| Crystal | Case | Theory | Remark | Log10 of the uptake rate on Ru(0001) over that on AlN (150 °C) | Log10 of the uptake rate on Ru(0001) over that on AlN (250 °C) | Log10 of the uptake rate on Ru(0001) over that on AlN (350 °C) |
|---|---|---|---|---|---|---|
| clean (0001) surface of ruthenium versus AlN(0001) with 3/4 ML of NH2 and 1/4 ML of NH3 bound atop the surface Al atoms | initial uptake of bis(ethylcyclopentadienyl)ruthenium after the inhibitor bis(dimethylamino)dimethylsilane (100 Pa; a layer with a one-molecule gap in each cell wherever it stays), p_precursor = 10 Pa | transition-state theory on optB88-vdW//r²SCAN+rVV10 (no better than guessing on published processes) | r2SCAN+rVV10 missed its lab check on sticking probabilities; first steps on ideal surfaces, not a film's selectivity; this approach missed its lab check on selectivity; uptake on AlN may be too low; uptake on Ru(0001) may be too high | 32.4 | 27.1 | 23.4 |